Calculated properties

Crystal  Case  Theory  Remark  Result
methylated amorphous SiO2 (a model of SiOCH), with 2.8 Si-CH3 and 1.4 OH per nm², carrying the product of O-H* + Ru(cymene)(chd) → O-Ru(cymene)(chd·H)*  reaction Ru(cymene)(chd·H)* + H2 → Ru(chd·H)(H2)* + cymene (with further changes of bonds), simulation cell cross-section 1.45 nm²  HSE06-D3(BJ)//r2SCAN+rVV10  not checked against measurements; one patch of a glass that a learned potential made; other bonds change too; the slab may have a lower form  ΔE$_{r}$ for forming the adsorbed products from the non-interacting reactants 0.41 eV; overall reaction energy, separated reactants to separated products 1.24 eV; E$_{des}$ of the gaseous product 0.84 eV
gaseous SrI  name: strontium monoiodide  ωB97M-V//ωB97X-D3(BJ)  not checked against measurements; the neutral has a lower form; probably a little low, as the bonds to iodine come out too short  vertical first electron affinity 1.19 eV
acetylacetone (enol) adsorbed on amorphous HfO2 with 6.7 F per nm²  molecular adsorbate, areal density 0.84 nm⁻²  ωB97M-V//r2SCAN+rVV10  not checked against measurements; one small patch, and a learned potential made the glass; the surface is metastable, as it has a lower form  adsorption energy, negative when adsorption is favourable -1.81 eV
In-Zn-O in the amorphous phase (In:Zn at. ratio 1:1)  O atom (bonded to 2 In and 1 Zn at 2.02 to 2.22 Å), non-defective cell, melt-quench realization 3  r2SCAN with semicore states  such values missed their lab check; a learned potential made the glass  ¹⁷O quadrupolar coupling constant C_Q 2.21 MHz